According to r²SCAN, MgAg12Al3 in P4/mmm, no. 123 has a nearest-neighbour Ag–Ag distance of 2.85 Å, a first-neighbor distance r(Ag–Al) of 2.85 Å and a first-neighbor distance r(Mg–Ag) of 2.90 Å.
According to r2SCAN+rVV10, Ca2Sc2Bi2S in I4/mmm, no. 139 has a first-neighbor distance r(Sc–S) of 2.42 Å, a first-neighbor distance r(Ca–S) of 2.78 Å and a first-neighbor distance r(Ca–Bi) of 3.22 Å.
At the r²SCAN level, Y2RuPt in P4/mmm, no. 123 shows a first-neighbor distance r(Y–Ru) of 2.95 Å and a first-neighbor distance r(Y–Pt) of 3.00 Å.
At the r²SCAN level, SrCaNi4Sn2 in P-6m2, no. 187 shows a first-neighbor distance r(Ni–Sn) of 2.52 Å, a first-neighbor distance r(Ca–Ni) of 2.78 Å and a first-neighbor distance r(Sr–Ni) of 2.98 Å.
According to r2SCAN+U+rVV10, Tl3V2Cl9 in Cm, no. 8 has a first-neighbor distance r(V–Cl) of 2.30 Å and a first-neighbor distance r(Tl–Cl) of 3.27 Å.
According to r²SCAN, Li3Sc3ZrSe8 in R-3m, no. 166 has a first-neighbor distance r(Zr–Se) of 2.70 Å, a first-neighbor distance r(Sc–Se) of 2.71 Å and a first-neighbor distance r(Li–Se) of 2.78 Å.
At the r²SCAN level, CdRhPuO6 in P-31c, no. 163 shows a first-neighbor distance r(Rh–O) of 2.01 Å, a first-neighbor distance r(Pu–O) of 2.03 Å and a first-neighbor distance r(Cd–O) of 2.28 Å.
At the r²SCAN level, CdSO3-II shows a first-neighbor distance r(S–O) of 1.54 Å and a first-neighbor distance r(Cd–O) of 2.26 Å.
According to r²SCAN, Zr5Rh4Zn in P4/mmm has a first-neighbor distance r(Zr–Rh) of 2.84 Å and a first-neighbor distance r(Zr–Zn) of 2.88 Å.
At the r2SCAN+rVV10 level, NaYSn2Cl8 in P2/m, no. 10 shows a first-neighbor distance r(Y–Cl) of 2.62 Å, a first-neighbor distance r(Sn–Cl) of 2.71 Å and a first-neighbor distance r(Na–Cl) of 2.78 Å.
According to r²SCAN, Eu2Mo4O15 in P-1, no. 2 has a first-neighbor distance r(Mo–O) of 1.72 Å and a first-neighbor distance r(Eu–O) of 2.30 Å.
At the r²SCAN level, Yb4Cu2Sn5 in Pmmn, no. 59 shows a first-neighbor distance r(Cu–Sn) of 2.65 Å, a first-neighbor distance r(Yb–Cu) of 3.08 Å and a first-neighbor distance r(Yb–Sn) of 3.18 Å.
At the r²SCAN level, NH4Ge3O4(BO4) in P-1, no. 2 shows a first-neighbor distance r(N–H) of 1.02 Å, a first-neighbor distance r(B–O) of 1.46 Å and a first-neighbor distance r(Ge–O) of 1.73 Å.
According to r2SCAN+rVV10, C13H9NO5 in P-1, no. 2 has a first-neighbor distance r(C–H) of 1.08 Å, a first-neighbor distance r(C–O) of 1.20 Å, a nearest-neighbour C–C distance of 1.35 Å and a first-neighbor distance r(C–N) of 1.36 Å.
At the r²SCAN level, Pd7SbAs2 in I4/mmm shows a first-neighbor distance r(Pd–As) of 2.49 Å, a nearest-neighbour Pd–Pd distance of 2.86 Å and a first-neighbor distance r(Pd–Sb) of 2.86 Å.
At the r2SCAN+rVV10 level, FrRb2Br3 in P-3m1, no. 164 shows a first-neighbor distance r(Rb–Br) of 3.44 Å and a first-neighbor distance r(Fr–Br) of 3.66 Å.
According to r²SCAN, TiTaRh2 in P4/mmm has a first-neighbor distance r(Ta–Rh) of 2.74 Å and a first-neighbor distance r(Ti–Rh) of 2.74 Å.
At the r²SCAN level, Na2Ti(PO4)2 in P-3, no. 147 shows a first-neighbor distance r(P–O) of 1.50 Å, a first-neighbor distance r(Ti–O) of 1.95 Å and a first-neighbor distance r(Na–O) of 2.22 Å.
At the r2SCAN+rVV10 level, CsYBeTe3 in Cmcm shows a first-neighbor distance r(Be–Te) of 2.47 Å, a first-neighbor distance r(Y–Te) of 3.02 Å and a first-neighbor distance r(Cs–Te) of 3.80 Å.
At the r²SCAN level, Cs3LaF7 in Cm, no. 8 shows a nearest-neighbour F–F distance of 2.31 Å, a first-neighbor distance r(La–F) of 2.31 Å and a first-neighbor distance r(Cs–F) of 2.89 Å.
According to r2SCAN+U, K3Mg2CoF9 in P-3m1, no. 164 has a first-neighbor distance r(Mg–F) of 1.99 Å, a first-neighbor distance r(Co–F) of 2.04 Å and a first-neighbor distance r(K–F) of 2.82 Å.
At the r²SCAN level, Mg2HfTa3N6 in C2/m shows a first-neighbor distance r(Ta–N) of 2.11 Å, a first-neighbor distance r(Mg–N) of 2.16 Å and a first-neighbor distance r(Hf–N) of 2.19 Å.
According to r²SCAN, Y2Rh3AuGe4 in P-4m2, no. 115 has a first-neighbor distance r(Rh–Ge) of 2.38 Å, a first-neighbor distance r(Au–Ge) of 2.56 Å and a first-neighbor distance r(Y–Rh) of 3.21 Å.
According to r2SCAN+U, AgMgCrF6 in P-31c, no. 163 has a first-neighbor distance r(Cr–F) of 1.92 Å, a first-neighbor distance r(Mg–F) of 1.99 Å and a first-neighbor distance r(Ag–F) of 2.46 Å.
According to r²SCAN, Fr3GaF6 in Fm-3m has a first-neighbor distance r(Ga–F) of 1.90 Å and a first-neighbor distance r(Fr–F) of 2.88 Å.
At the r²SCAN level, Zr12RhIn3 in P4/mmm, no. 123 shows a first-neighbor distance r(Zr–Rh) of 2.96 Å, a nearest-neighbour Zr–Zr distance of 2.96 Å and a first-neighbor distance r(Zr–In) of 3.15 Å.
At the r²SCAN level, KDyO2 in R-3m, no. 166 shows a first-neighbor distance r(Dy–O) of 2.30 Å and a first-neighbor distance r(K–O) of 2.78 Å.
According to r²SCAN, Ho5Ir4Si10 in P4/mbm, no. 127 has a nearest-neighbour Si–Si distance of 2.36 Å, a first-neighbor distance r(Ir–Si) of 2.37 Å and a first-neighbor distance r(Ho–Si) of 2.86 Å.
According to r²SCAN, ScRuCuIn in Pmmm, no. 47 has a first-neighbor distance r(Cu–In) of 2.71 Å and a first-neighbor distance r(Sc–Ru) of 2.71 Å.
At the r2SCAN+U level, Mn2Fe3Cr(PO4)6 in P1, no. 1 shows a first-neighbor distance r(P–O) of 1.50 Å, a first-neighbor distance r(Cr–O) of 1.84 Å, a first-neighbor distance r(Fe–O) of 1.90 Å and a first-neighbor distance r(Mn–O) of 2.02 Å.
At the r²SCAN level, Ba(SeH)F in Amm2, no. 38 shows a first-neighbor distance r(H–Se) of 1.47 Å and a first-neighbor distance r(Ba–F) of 2.52 Å.
At the r2SCAN+rVV10 level, C11H16N2O2S in P-1 shows a first-neighbor distance r(C–H) of 1.08 Å, a nearest-neighbour C–C distance of 1.39 Å, a first-neighbor distance r(C–N) of 1.40 Å and a first-neighbor distance r(O–S) of 1.44 Å.